First-principles data

Calculations on RhBO$_{3}$ (R-3c) with r²SCAN yield an energy of formation of -1.76 eV/atom.
With r²SCAN, we obtain for cubic neodymium oxide an energy of formation of -3.62 eV/atom. In the lab, Nd2O3 (P-3m1) shows a formation enthalpy of -435 kcal/mol (298 K).